- purple plague (AuAl2) [Fm-3m], (110) surface, 4.3 Å film: DFT (PBE) (remark: doubtful) density of states within about 0.2 eV of the Fermi level 0.443 states/eV per atom
- YAl2InN4 [Cmmm]: DFT-LDA (remark: doubtful: it includes the strain energy of another functional's geometry) energy of mixing from YAl3N4 and YIn3N4 in the Cmmm structure 202.3 meV/atom
- C(10-11) [R-3], H-terminated 7.1 Å slab: DFT (PBEsol) distance between the film's outermost nuclei other than H 6.223 Å, shortest distance between two atoms other than H 1.455 Å
- Ta2O5 [C2/m]: DFT-LDA shortest distance between two atoms 1.894 Å
- VIr3 [I4/mmm], Au dopant on an Ir site (site 2 of 2), sublattice concentration 1/24: AM05 (remark: doubtful: it includes the strain energy of another functional's geometry) substitution energy 1.13 eV
- WMo [Cmmm], neutral interstitial H atom, 32-atom simulation cell: DFT (PBE) density of states within about 0.4 eV of the Fermi level 0.578 states/eV per atom
- W2MoSi6 [C222], neutral W vacancy, 36-atom cell, from the pure elements: DFT (PBEsol) (remark: doubtful: it includes the strain energy of another functional's geometry) formation energy 2.52 eV
- AlGa2B3N6(010) [Cm], film thickness 12.9 Å: SCAN (remark: doubtful: the cells may differ in a second way, such as a distortion that only some of them made, so their differences needn't come from the stated change) ionization energy 5.01 eV
- Ni3IrSi4 [Pm], neutral Ir on the Ni site (site 3 of 3), 32-atom simulation cell: DFT (r2SCAN) density of states within about 0.4 eV of the Fermi level 0.248 states/eV per atom
- Nb2TaCN2(110) [I4mm], film thickness 6.6 Å: DFT (PBEsol) density of states within about 0.2 eV of the Fermi level 0.584 states/eV per atom
- HfN [P63/mmc]: PW91 density of states within about 0.2 eV of the Fermi level 0.264 states/eV per atom
- KNa4Cl5 [C2/m], Cd dopant on a Na site (site 1 of 2), sublattice concentration 1/12: DFT (r2SCAN) net spin moment of the cell 1 μB, largest spin moment on one atom 0.369 μB
- rock salt HfC(110), film thickness 8.1 Å: DFT-LDA (remark: doubtful) density of states at the Fermi level 0.423 states/eV per atom
- PdSeS [P21/c], neutral Pd vacancy (site 1 of 2), 24-atom cell, from the pure elements: MACE-MPA-0 (machine-learned potential) (remark: doubtful: it relaxed to a cell whose proportions differ from the given one's by over 8%) formation energy 1.70 eV
- SrCaN [P2/m]: DFT (r2SCAN) density of states within about 0.2 eV of the Fermi level 0.281 states/eV per atom
- Ge2SbGaTe5 [P3m1], neutral Ge vacancy (site 1 of 2), 36-atom cell, from the pure elements: DFT (r2SCAN) (remark: doubtful: it includes the strain energy of another functional's geometry) formation energy 0.35 eV